Relaxed structures from a DFT study of the aqueous cleavage of the Si-O bond of Si(OSiH3)2(NH2)-OSiH3 (a cluster model of silicon oxynitride) by water (helped by H3PO4); 3 further explicit waters

They can include metastable forms and fragments. Learned potentials proposed many of the starting structures.

An intermediate (22 H, 1 N, 11 O, 1 P and 4 Si atoms, singlet), relaxed in B3LYP-D4 in a continuum of water:
39
pbc="F F F"
N -2.958 -0.764 0.857
Si -1.34 -0.209 -0.127
O -2.354 0.213 -1.361
Si -2.154 0.888 -2.855
O -1.038 0.862 1.109
Si -1.056 2.498 1.347
O -0.791 -1.737 0.083
Si 0.104 -3.027 -0.381
O 2.334 -0.646 2.395
O 2.2 -0.646 -0.152
P 1.565 0.611 -0.851
O 2.211 0.652 -2.285
O 1.843 1.886 -0.131
O 0.063 0.317 -1.088
O 1.44 -1.157 -4.011
O 2.978 2.018 2.319
O -0.255 -0.727 3.321
H -3.624 0.005 0.979
H -2.735 -1.115 1.793
H -3.513 1.035 -3.428
H -1.517 2.222 -2.769
H -1.356 0.008 -3.743
H 0.027 2.852 2.288
H -0.909 3.217 0.063
H -2.361 2.866 1.952
H 1.124 -3.331 0.648
H 0.751 -2.807 -1.694
H -0.812 -4.19 -0.502
H 1.429 -0.709 2.789
H 2.217 -0.657 0.88
H -0.387 -0.276 4.168
H 1.905 -0.058 -2.936
H -3.459 -1.514 0.371
H 0.527 -0.952 -4.273
H 1.374 -2.013 -3.557
H 3.927 2.178 2.209
H 2.609 0.294 2.53
H -0.61 -0.112 2.647
H 2.604 2.025 1.4
